Calculated properties

Crystal; Case; Method; Remark; Result
2H-WSe2 (P63/mmc) with Br on 6.25% of the Se sites (2.0×10²¹ cm⁻³); bulk layered crystal, periodic array of neutral dopants, at the undoped r2SCAN+rVV10 lattice, no spin-orbit coupling; r2SCAN on r2SCAN+rVV10 geometries; "the same calculation in HSE06 missed its lab check; the sampled k-points may miss some valleys"; "conductivity effective mass of the undoped host with an equal electron concentration in jellium 0.633 m₀; unscreened plasma frequency of the undoped host with the same number of electrons in a jellium background 2.10 eV"
AlAs (F-43m) with Ge on 6.25% of the As sites (1.4×10²¹ cm⁻³); periodic array of neutral dopants, at the undoped r2SCAN lattice, no spin-orbit coupling; LAK on r2SCAN geometries; the same calculation in HSE06 missed its lab check; "optical mass m_opt of the pristine host in the rigid-band approximation (RBA) at equivalent hole doping 0.593 m₀; unscreened intraband plasma energy ħω_p of the dopant-free host with the Fermi level rigidly shifted to the same hole density 1.78 eV"
F-43m BAs host with tin incorporated at 1.56% of the boron lattice positions (5.7×10²⁰ cm⁻³); periodically doped with neutral impurities, r2SCAN cell parameters from before doping, excluding SOC; r2SCAN; the same calculation in HSE06 missed its lab check; "optical effective mass of the undoped host in the rigid-band approximation at the same electron concentration 0.330 m₀; unscreened plasma energy of the undoped host in the rigid-band approximation at the same electron concentration 1.54 eV"
InAlP2 (P-4m2) with S on 6.25% of the P sites (1.4×10²¹ cm⁻³); ordered alloy, periodic array of neutral dopants, at the undoped r2SCAN lattice, no spin-orbit coupling; LAK on r2SCAN geometries; "the same calculation in HSE06 missed its lab check; the sampled k-points may miss some valleys"; "conductivity effective mass of the undoped host with an equal electron concentration in jellium 0.490 m₀; unscreened plasma frequency of the undoped host with the same number of electrons in a jellium background 1.96 eV"
diamond (Fd-3m) with As on 0.781% of the C sites (1.4×10²¹ cm⁻³); periodic array of neutral dopants, at the undoped r2SCAN lattice, no spin-orbit coupling; LAK on r2SCAN geometries; the same calculation in HSE06 missed its lab check; "optical effective mass of the undoped host in the rigid-band approximation at the same electron concentration 0.413 m₀; unscreened plasma energy of the undoped host in the rigid-band approximation at the same electron concentration 2.15 eV"
Si3Ge (space group P-4m2) in which Be replaces 6.25% of the Ge atoms (7.5×10²⁰ cm⁻³); ordered alloy, neutral dopants in a periodic supercell, undoped r2SCAN lattice parameters, without SOC; r2SCAN; the same calculation in HSE06 missed its lab check; "optical mass m_opt of the pristine host in the rigid-band approximation (RBA) at equivalent hole doping 0.373 m₀; unscreened intraband plasma energy ħω_p of the dopant-free host with the Fermi level rigidly shifted to the same hole density 2.36 eV"
F-43m SiGe host with vanadium incorporated at 3.12% of the germanium lattice positions (7.3×10²⁰ cm⁻³); ordered alloy, neutral dopants in a periodic supercell, undoped r2SCAN lattice parameters, without SOC; r2SCAN; the same calculation in HSE06 missed its lab check; "optical mass m_opt of the pristine host in the rigid-band approximation (RBA) at equivalent hole doping 0.317 m₀; unscreened intraband plasma energy ħω_p of the dopant-free host with the Fermi level rigidly shifted to the same hole density 1.78 eV"
anatase TiO2 (I41/amd) doped with F on 1.56% of the O sites (9.1×10²⁰ cm⁻³); periodically doped with neutral impurities, r2SCAN cell parameters from before doping, excluding SOC; r2SCAN; the same calculation in HSE06 missed its lab check; "optical effective mass of the undoped host in the rigid-band approximation at the same electron concentration 0.878 m₀; unscreened plasma energy of the undoped host in the rigid-band approximation at the same electron concentration 1.20 eV"
SiGe (F-43m) with Zn on 6.25% of the Ge sites (1.5×10²¹ cm⁻³); ordered alloy, periodic array of neutral dopants, at the undoped r2SCAN lattice, no spin-orbit coupling; r2SCAN; the same calculation in HSE06 missed its lab check; "optical mass m_opt of the pristine host in the rigid-band approximation (RBA) at equivalent hole doping 0.390 m₀; unscreened intraband plasma energy ħω_p of the dopant-free host with the Fermi level rigidly shifted to the same hole density 3.22 eV"
Si3Ge (space group P-4m2) in which B replaces 1.04% of the Si atoms (3.8×10²⁰ cm⁻³); ordered-alloy host, neutral dopant superlattice, 4 Si nearest neighbors, lattice fixed at the undoped r2SCAN value, -42m site, without SOC; HSE06 on r2SCAN geometries; "this method missed its lab check; another form is close in energy, and other methods may prefer it"; "optical mass m_opt of the pristine host in the rigid-band approximation (RBA) at equivalent hole doping 0.331 m₀; unscreened intraband plasma energy ħω_p of the dopant-free host with the Fermi level rigidly shifted to the same hole density 1.25 eV"
GaP (F-43m) with Ge on 3.12% of the P sites (7.7×10²⁰ cm⁻³); periodic array of neutral dopants, at the undoped r2SCAN lattice, no spin-orbit coupling; LAK on r2SCAN geometries; the same calculation in HSE06 missed its lab check; "optical mass m_opt of the pristine host in the rigid-band approximation (RBA) at equivalent hole doping 0.486 m₀; unscreened intraband plasma energy ħω_p of the dopant-free host with the Fermi level rigidly shifted to the same hole density 1.48 eV"
Cl-doped 2H-WSe2 (P63/mmc) with 2.08% of Se sites substituted (6.7×10²⁰ cm⁻³); bulk layered material, ordered neutral dopants, lattice constants fixed at pristine r2SCAN+rVV10 values, SOC neglected; HSE06 on r2SCAN+rVV10 geometries; this method missed its lab check; "optical effective mass of the undoped host in the rigid-band approximation at the same electron concentration 0.534 m₀; unscreened plasma energy of the undoped host in the rigid-band approximation at the same electron concentration 1.32 eV"
SiGe (F-43m) with Zn on 3.12% of the Ge sites (7.3×10²⁰ cm⁻³); ordered alloy, periodic array of neutral dopants, at the undoped r2SCAN lattice, no spin-orbit coupling; TASK on r2SCAN geometries; the same calculation in HSE06 missed its lab check; "optical mass m_opt of the pristine host in the rigid-band approximation (RBA) at equivalent hole doping 0.321 m₀; unscreened intraband plasma energy ħω_p of the dopant-free host with the Fermi level rigidly shifted to the same hole density 2.51 eV"
Si3Ge (space group P-4m2) in which Tl replaces 1.04% of the Si atoms (3.8×10²⁰ cm⁻³); ordered alloy host, neutral periodic dopants, site surrounded by 2 Si and 2 Ge, undoped r2SCAN lattice kept, Wyckoff site symmetry mm2, no SOC; TASK on r2SCAN geometries; "the same calculation in HSE06 missed its lab check; another form is close in energy, and other methods may prefer it"; "optical mass m_opt of the pristine host in the rigid-band approximation (RBA) at equivalent hole doping 0.295 m₀; unscreened intraband plasma energy ħω_p of the dopant-free host with the Fermi level rigidly shifted to the same hole density 1.33 eV"
F-43m AlP host with tin incorporated at 1.56% of the aluminum lattice positions (3.8×10²⁰ cm⁻³); periodically doped with neutral impurities, r2SCAN cell parameters from before doping, excluding SOC; r2SCAN; the same calculation in HSE06 missed its lab check; "optical effective mass of the undoped host in the rigid-band approximation at the same electron concentration 0.387 m₀; unscreened plasma energy of the undoped host in the rigid-band approximation at the same electron concentration 1.16 eV"
F-43m AlAs host with germanium incorporated at 3.12% of the arsenic lattice positions (6.8×10²⁰ cm⁻³); periodically doped with neutral impurities, r2SCAN cell parameters from before doping, excluding SOC; TASK on r2SCAN geometries; the same calculation in HSE06 missed its lab check; "optical mass m_opt of the pristine host in the rigid-band approximation (RBA) at equivalent hole doping 0.554 m₀; unscreened intraband plasma energy ħω_p of the dopant-free host with the Fermi level rigidly shifted to the same hole density 1.30 eV"